formula & space group & system & method & remark & result \\
\hline
orthorhombic Mg-La compound MgLa$_{2}$ & No. 63 & -0.5% biaxial strain in the (001) plane & DFT-HSE06 & - & volume 34.1 A^3/atom \\
rhombohedral ordered CdS$_{0.25}$Se$_{0.75}$ & No. 160 & +1% biaxial strain in the (0001) plane & DFT-r2SCAN & - & volume 28.3 A^3/atom \\
hexagonal strontium iridium boride SrIr$_{3}$B$_{2}$ & No. 191 & on the lattice of BaIr3B2 & PET-OMat-S (machine-learned potential) & - & minimum optical phonon frequency ω$_{min}$ at the Γ point (imaginary modes negative) 75.06 1/cm \\
tetragonal B$_{7}$NP$_{6}$ & No. 119 & - & DFT-r2SCAN & without LO-TO splitting & highest phonon wavenumber at q = 0 (without LO–TO splitting) 877 1/cm \\